Simulation summary

Ti2NbPtN in P4/mmm, no. 123 by r²SCAN => principal EFG component Vzz at the Ti site -7.44 ×10²¹ V/m², titanium electric field gradient (EFG) asymmetry parameter 0.35, Ti quadrupolar coupling constant CQ (absolute value) 44.4 MHz, highest-frequency Ti NQR line 9.41 MHz, principal EFG component Vzz at the Nb site -12.5 ×10²¹ V/m², niobium electric field gradient (EFG) asymmetry parameter 0.00
Na2SiS3 in P21/c by r²SCAN => principal EFG component Vzz at the Si site 3.05 ×10²¹ V/m², silicon electric field gradient (EFG) asymmetry parameter 0.97
Rb3Mg2SnCl9 in P-3m1, no. 164 by r²SCAN+rVV10 => principal EFG component Vzz at the Mg site 0.063 ×10²¹ V/m², magnesium electric field gradient (EFG) asymmetry parameter 0.00, Mg quadrupolar coupling constant CQ (absolute value) 0.302 MHz, highest-frequency Mg NQR line 0.091 MHz, principal EFG component Vzz at the Sn site -0.90 ×10²¹ V/m², tin electric field gradient (EFG) asymmetry parameter 0.00
Hf3Rh2Ga3 in P-62m, no. 189 by r²SCAN => principal EFG component Vzz at the Ga site -6.96 ×10²¹ V/m², gallium electric field gradient (EFG) asymmetry parameter 0.26, Ga quadrupolar coupling constant CQ (absolute value) 28.8 MHz, highest-frequency Ga NQR line 14.6 MHz
CsSbClF3 in I-42m by r²SCAN => principal EFG component Vzz at the Sb site -33.1 ×10²¹ V/m², antimony electric field gradient (EFG) asymmetry parameter 0.01, Sb quadrupolar coupling constant CQ (absolute value) 434 MHz, highest-frequency Sb NQR line 130 MHz, principal EFG component Vzz at the Cl site 9.09 ×10²¹ V/m², chlorine electric field gradient (EFG) asymmetry parameter 0.08
γ-barium metaphosphate by r²SCAN => principal EFG component Vzz at the Ba site -8.74 ×10²¹ V/m², barium electric field gradient (EFG) asymmetry parameter 0.89, Ba quadrupolar coupling constant CQ (absolute value) 49.9 MHz, highest-frequency Ba NQR line 28.0 MHz
Mn3Pt12In in P4/mmm, no. 123 by r²SCAN => principal EFG component Vzz at the In site 1.55 ×10²¹ V/m², indium electric field gradient (EFG) asymmetry parameter 0.00, In quadrupolar coupling constant CQ (absolute value) 28.8 MHz, highest-frequency In NQR line 4.81 MHz
ZrPt12In3 in P4/mmm by r²SCAN => principal EFG component Vzz at the Zr site -0.62 ×10²¹ V/m², zirconium electric field gradient (EFG) asymmetry parameter 0.00, Zr quadrupolar coupling constant CQ (absolute value) 2.64 MHz, highest-frequency Zr NQR line 0.792 MHz